Calculated properties

amorphous SiO2 with 4.1 OH per nm², reaction O-[C3H9Si]* + MoOCl4 → O-MoOCl3* + [C3H9Si]Cl at a full inhibitor layer of (dimethylamino)trimethylsilane (bound by SiMe3(NMe2) + H* → SiC3H9* + C2H7N; 2.8 per nm²), less one molecule per cell,, 1.45 nm² cell, gas at 10 Pa by transition-state theory on r2SCAN+rVV10 (remark: not checked against measurements; from a constrained structure, not a true saddle; one patch of a glass that a learned potential made; the slab has a lower form; with estimated vibrations) => log10 of the prefactor of the reaction from the adsorbed state in s⁻¹ (400 °C) 12.4, log10 of the rate constant of the reaction from the adsorbed state in s⁻¹ (400 °C) -2.1
bare W(110) surface, reaction Hf(NEtMe)4 → Hf(NEtMe)3* + NEtMe* (Hf(NEtMe)4 = tetrakis(ethylmethylamido)hafnium) at a full inhibitor layer of 3-hexyne (bound by hexyne → C6H9* + ½ H2; 3.4 per nm²), 1.48 nm² cell, gas at 10 Pa by transition-state theory on r2SCAN+rVV10 (remark: not checked against measurements; from a constrained structure, not a true saddle; with estimated vibrations) => log10 of the prefactor of the reaction from the adsorbed state in s⁻¹ (250 °C) 9.6, log10 of the rate constant of the reaction from the adsorbed state in s⁻¹ (250 °C) -44.8